DFT results

Task: estimate the r2SCAN+rVV10 result for Mg₃Y₂P₄ in P3̄m1.
Answer: theoretical least direct gap 0.84 eV

Task: estimate the r2SCAN+rVV10 result for CrAlGeSe₅ in Pnma.
Answer: volume 25 Å³/atom